gas-phase dissociation SnH3(hmds)⁺ → SnH3 + hmds⁺ (rearranged), hmds: bis(trimethylsilyl)amido by ωB97M-V//ωB97X-D3(BJ) (remark: not checked against measurements) -> energy of dissociation at 0 K 1.03 eV
Gd-doped antipolar orthorhombic Pbca Hf0.5Zr0.5O2 with 12.5% Gd on the cation sites and 3.12% charge-compensating O vacancies on the O sites, epitaxially strained to the (001) plane of the polar phase at +2% biaxial strain, in its own lowest-energy orientation, single Hf14Zr14Gd4O62 SQS by HSE06 on r2SCAN+rVV10 geometries (remark: not checked against measurements; 4f levels left out) -> highest occupied electronic level measured from that of the polar Pca2_1 film, with energies lined up at the anions -0.05 eV, CBM position referenced to the CBM of the polar Pca21 film, using anion alignment 0.06 eV